transition-state theory on optB88-vdW//r2SCAN+rVV10 run on amorphous SiO2 with 4.1 OH/nm², reaction CoCp(CO)2 → Co(C5H5)(CO)* + CO (CoCp(CO)2 = dicarbonyl(cyclopentadienyl)cobalt), 1.45 nm² surface unit cell, gas-phase pressure of 10 Pa (remark: r2SCAN+rVV10 missed its lab check on sticking probabilities; one patch of a glass that a learned potential made; the slab has a lower form; with estimated vibrations) finished: log10 of the net rate per site in s⁻¹, ignoring competing reactions (150 °C) = -14.5, log10 of the net rate per site in s⁻¹, ignoring competing reactions (250 °C) = -11.7, log10 of the net rate per site in s⁻¹, ignoring competing reactions (350 °C) = -9.9, log10 of the net rate per site in s⁻¹, ignoring competing reactions (450 °C) = -8.5
r2SCAN+rVV10 run on amorphous InGaZnO4 with 6.9 OH/nm², (dimethylamino)trimethylsilane adsorbed, 1.16 nm² supercell (remark: not checked against measurements; one patch of a glass that a learned potential made; the slab has a lower form) finished: molecular adsorption energy (negative if bound) = -1.02 eV
B2GP-PLYP-D3(BJ)//ωB97X-D3(BJ) run on formation of the WFCl2⁺/F⁻ ion pair in electron collisions with free WF2Cl2 molecules (remark: not checked against measurements; a ground state's spin is unsure) finished: thermochemical threshold energy at 0 K = 9.89 eV
HSE06 run on wurtzite AlN co-doped with Zn (4.17% of cation sites) and Ti (4.17% of cation sites), zero stress, one Al44Zn2Ti2N48 special quasirandom structure (SQS), single-domain (remark: the same calculation in r2SCAN+rVV10 missed its lab check) finished: piezoelectric constant d33 = 5.8 pm/V, piezoelectric constant d31 = -2.3 pm/V, piezoelectric constant d15 = -2.5 pm/V, piezoelectric constant d33,f of a clamped film (along c) = 4.36 pm/V
HSE06 on r2SCAN geometries run on amorphous In-Ga-Zn oxide (In:Ga:Zn = 5:1:3), In atom (neighbours O at 2.04, 2.10, 2.17, 2.29 and 2.34 Å; nearest metal Zn at 3.05 Å; 2.49 Å from the defect) at interstitial H (charge +1; as a hydroxyl; nearest metals In at 2.5 Å, In at 2.6 Å, In at 2.7 Å, In at 2.7 Å and In at 3.0 Å) (remark: such values missed their lab check, which had only other elements; a learned potential made the glass) finished: quadrupole coupling C_Q of ¹¹⁵In = 316 MHz, field-gradient asymmetry η = 0.47
r2SCAN with HSE06 band edges run on cubic Y2O3 [Ia-3], Gd on Y's site, on the 24d site with 6 O neighbours at a mean 2.28 Å, with the pure elements as reservoirs (remark: the guest's 4f shell is frozen; not checked against measurements) finished: formation energy with Fermi level in mid gap = 0.33 eV, most stable charge with Fermi level in mid gap = 0.00 e
r2SCAN+rVV10 run on α-PdCl2(110) surface, vacancy left by removing a top Pd atom (originally bonded to 4 Cl) and 2 Cl, 1.55 nm² surface cell (remark: not checked against measurements) finished: change in energy once the other metal atoms can change sites = -1.26 eV
LDA run on O-deficient orthorhombic Pca2_1 HfO2 with uncompensated vacancies on 3.12% of the O sites, (001) film at 0% biaxial strain, Hf32O62 cell, uniform polarization reversal with the polar and spacer layers swapping roles (remark: the same calculation in r2SCAN+rVV10 missed its lab check; real films switch at far lower fields) finished: intrinsic coercive field from the path's steepest slope (forward) = 18.6 MV/cm, intrinsic coercive field from the path's steepest slope (backward) = 15.5 MV/cm
optB88-vdW//r2SCAN+rVV10 run on a-Si3N4 with 4.3 NH2/nm² and 4.3 NH/nm², iodoethane adsorbed, 1.16 nm² supercell (remark: not checked against measurements; one patch of a glass that a learned potential made; the slab has a lower form) finished: molecular adsorption energy (negative if bound) = -0.65 eV
transition-state theory on r2SCAN+rVV10 run on amorphous Al2O3 with 7.2 OH per nm², reaction O-H* + Mo(MeCp)(CO)2(NO) → O-Mo(CO)2(NO)* + MeCpH (Mo(MeCp)(CO)2(NO) = dicarbonyl(methylcyclopentadienyl)(nitrosyl)molybdenum) at a full inhibitor layer of acetic acid (bound by AcOH + OH* → C2H3O2* + H2O; 5.4 per nm²), less one molecule per cell,, 1.11 nm² cell, gas at 10 Pa (remark: not checked against measurements; a higher saddle may lie on the way; an unconfirmed saddle; one patch of a glass that a learned potential made; the reference layer relaxed to a lower form; the slab has a lower form; with estimated vibrations) finished: log10 of the prefactor of the reaction from the adsorbed state in s⁻¹ (250 °C) = 11.7, log10 of the rate constant of the reaction from the adsorbed state in s⁻¹ (250 °C) = -14.5
transition-state theory on rev-vdW-DF2//r2SCAN+rVV10 run on clean (110) facet of Mo, reaction Mo(NtBu)2(NMe2)2 → Mo(NtBu)(NMe2)2* + NtBu* (Mo(NtBu)2(NMe2)2 = bis(tert-butylimido)bis(dimethylamido)molybdenum) at a full inhibitor layer of (dimethylamino)trimethylsilane (bound by SiMe3(NMe2) → SiC5H14N* + ½ H2; 2.0 per nm²), less one molecule per cell,, 1.54 nm² surface unit cell, gas-phase pressure of 10 Pa (remark: not checked against measurements; the inhibitors move aside, over an unknown barrier; the product can fall back, so it assumes a further step that takes 1 s; with estimated vibrations) finished: log10 of the net rate per site in s⁻¹, ignoring competing reactions (150 °C) = 0.9, log10 of the net rate per site in s⁻¹, ignoring competing reactions (250 °C) = 0.7, log10 of the net rate per site in s⁻¹, ignoring competing reactions (350 °C) = 0.6
r2SCAN run on Ge DB backed by three Ge atoms near the Ge(001)/Al2O3 interface, 0.6 Å into the Ge from interface 2, the lower (001) face of Ge against Al2O3, total charge +1, reaction: Ge-H + H on an anion → bare Ge + H2 (remark: one path at one site in one model; a lower spin state wasn't relaxed; not checked against measurements) finished: energy of the final state relative to the neutral dangling bond alone, H2 in the gas and a hole at the valence edge of Ge = 0.52 eV
B2GP-PLYP-D3(BJ)//ωB97X-D3(BJ) run on reaction BaBr(g) → Ba(g) + Br(g) (remark: not checked against measurements) finished: bond dissociation energy at 0 K = 4.16 eV
HSE06 on r2SCAN+rVV10 geometries run on TiO2/GeO2 superlattice (rutile phase, (101) stacking), alternating 2 and 1 cation planes, zero stress (remark: not checked against measurements) finished: energy relative to 0.667 rutile TiO2 + 0.333 rutile GeO2 = 68.3 meV per formula unit
CCSD(T)//ωB97X-D3(BJ) run on gas-phase dissociative electron attachment e⁻ + SiMeF3 → SiMeF2⁻ + F (remark: not checked against measurements) finished: thermochemical threshold energy at 0 K = 5.50 eV
rev-vdW-DF2//r2SCAN+rVV10 run on F-Si(100) surface (2×1, 1 F on each dimer atom), etch step (*Si)2(*SiF)SiF + HF(g) → (*Si)(*SiF)SiF2 + *SiH (HF breaking the Si-Si back bond; doped with P; P in place of a subsurface Si, two bonds from the site), 1.18 nm² surface cell (remark: not checked against measurements; a state is metallic, and so sensitive to the k-mesh) finished: adsorption energy before reaction (negative if bound) = -0.38 eV, reaction energy (from the separated reactants to the product, at the best site found) = -0.67 eV
HSE06 (relaxed in HSE06) run on amorphous Ga2O3 with an O vacancy (remark: a learned potential made the glass; not checked against measurements) finished: standard deviation over samples of the long-range migration barrier from the deepest site (charge +2) = 0.25 eV
r2SCAN+rVV10//rev-vdW-DF2 run on CH2CH* → CH2* + CH* on W(110) (remark: the same calculation in rev-vdW-DF2 missed its lab check) finished: activation barrier from the adsorbed reactant = 0.86 eV
DD-RSH-CAM run on rhombohedral Bi2Te3 [R-3m, rhombohedral], point defect B_{i} finished: distance from the B atom to its nearest neighbour, Te (charge +3) = 2.28 Å, distance from the B atom to its nearest neighbour, Te (charge +1) = 2.30 Å
r2SCAN ΔSCF on HSE06 geometries run on SiO2 film on Si3N4, Si atom (bonded to 3 O at 1.70 to 1.74 Å; 1.7 Å from the defect's centre; 1.7 Å into the amorphous SiO2 from the interface) at an O vacancy (charge -1; spin moment 1 μB; 2.7 Å into the amorphous SiO2 from the interface) in a stack (remark: atoms' shifts narrowly missed their lab check; one small model of the interface; the mean of any spin-split line; the frozen core made Si's shifts 12% too large in test molecules; includes this model's interface dipole) finished: core-level Si 2p binding-energy shift (relative to the mean line inside the amorphous Si3N4 without the defect) = -1.44 eV
r2SCAN run on layered hexagonal (held flat) ZnO with Li on 4.17% of the cation sites and Ga on 4.17% of the cation sites, stress-free, one quasi-random Zn44Li2Ga2O48 cell (remark: not checked against measurements) finished: lattice constant a = 3.412 Å, lattice constant c = 4.456 Å
RPBE on rescaled r2SCAN geometries run on hexagonal WC [P-6m2, hexagonal], free-standing [2-1-10] nanowire (d = 1.21 nm), 32 atoms/cell, cell formula W16C16, 300 K, I ∥ wire axis (remark: not checked against measurements; functionals differ widely on its moments; its moments gain little, and may vanish with more k-points) finished: ballistic conductance (Fermi level shifted by -0.2 eV) = 6.16 G₀, ballistic conductance (Fermi level shifted by -0.1 eV) = 6.66 G₀, ballistic conductance (Fermi level shifted by +0.1 eV) = 8.02 G₀, ballistic conductance (Fermi level shifted by +0.2 eV) = 7.21 G₀
r2SCAN with half a core hole run on amorphous In-Ga-Zn oxide (In:Ga:Zn = 3:1:1), O atom (of a hydroxyl; neighbours Zn at 1.99 Å (which has 4 O), In at 2.13 Å (5 O), Zn at 2.41 Å (5 O); H at 1.000 Å; 1.0 Å from the defect) at interstitial H (charge +1; as a hydroxyl; nearest metals Zn at 2.4 Å, Zn at 2.4 Å, In at 2.6 Å, Zn at 2.8 Å and Zn at 2.9 Å) (remark: such values missed their lab check; a learned potential made the glass) finished: shift of the onset of the O K-edge absorption (relative to the same atom without the defect) = 1.83 eV, shift of the centroid of the O K-edge absorption (relative to the same atom without the defect) = 1.48 eV
optB88-vdW on rev-vdW-DF2 geometries run on bare Cu(111), ordered monolayer of the amine C6H7N (R-NH2 → RNH2*, R = phenyl), 4.55 molecules per nm², 2 per cell (remark: not checked against measurements; not every molecule is bonded to the surface) finished: reaction energy per molecule (from the uncoated surface and the gas, negative if favourable) = -1.00 eV
r2SCAN with HSE06 band edges run on B-Nb2O5, point defect H_{O}, site 8f, 2 × Nb, mean distance 1.94 Å, growth optimized for incorporation, Δμ(H) = -0.71 eV, Δμ(O) = -3.19 eV vs. elemental references (remark: not checked against measurements) finished: formation energy with Fermi level at valence band top (charge +1) = -1.61 eV, formation energy with Fermi level in mid gap = 0.42 eV
r2SCAN run on amorphous In-Ga-Zn oxide (In:Ga:Zn = 2:1:2), O atom (bonded to 1 In, 1 Ga and 2 Zn at 1.86 to 2.19 Å), defect-free, quenched sample 3 (remark: such values missed their lab check; a learned potential made the glass) finished: quadrupole coupling C_Q of ¹⁷O = 2.72 MHz, field-gradient asymmetry η = 0.46
ωB97M-V/SMD//B3LYP-D4 with no outer waters run on [Mn(C6H4O2)(H2O)4](aq), octahedral, sextet, ligand bound by 2 phenolic O; ligand, in any protonation state: catecholate finished: intrinsic atomic orbital charge on Mn = 1.42 e, intrinsic atomic orbital charge on the catecholate ligand = -1.70 e, mean intrinsic atomic orbital charge per water ligand = 0.07 e, intrinsic atomic orbital charge on the most positive H = 0.429 e, spin population on Mn = 4.78
RPBE run on AlN [P63mc, hexagonal], ordered alloy with B substituting for 1 of 6 Al atoms, wurtzite-type, modeled with an uncharged Al5BN6 cell in space group P31m finished: mean lattice constant a (of the host's cell) = 3.061 Å, mean lattice constant c (of the host's cell) = 4.890 Å
rev-vdW-DF2 run on dissociation of adsorbed Al(CH3CH(CH2)CH3)(Cp) into adsorbed Al(Cp) and CH3CH(CH2)CH3 fragments on the Al/Co-terminated CoAl(110) surface (remark: this method puts whole depositions too far uphill; the program warned about an electronic state) finished: reaction energy (each species adsorbed separately) = 0.33 eV
rev-vdW-DF2 run on one Ca atom on a free-standing 1H-NbS2 monolayer with a top-bottom S vacancy pair at the closest possible separation (remark: the same calculation in r2SCAN+rVV10 missed its lab check) finished: energy relative to the free atom (at the transition state for passing through) = -1.82 eV, energy relative to bulk Ca (at the transition state for passing through) = 0.04 eV, energy relative to an adatom on the pristine sheet (at the transition state for passing through) = 3.35 eV
PBE0-D3(BJ)//ωB97X-D3(BJ) run on the gas-phase dissociative electron attachment e⁻ + GeMe3(OMe) → GeMe2(OMe) + CH3⁻ (remark: not checked against measurements) finished: thermochemical threshold energy at 0 K = 3.38 eV
RPBE on rescaled rev-vdW-DF2 geometries run on I in place of one Si atom 4.5 Å below the Si-terminated CoSi2(111) surface (remark: the same calculation in rev-vdW-DF2 missed its lab check on pure metals; the thin clean slab is slightly more stable with its upper planes slid) finished: substitution energy (I taken from gaseous HI minus ½ H2, Si returned to solid Si) = 3.95 eV, segregation energy (from the like site 6.1 Å deep, negative if this site is favored) = 0.00 eV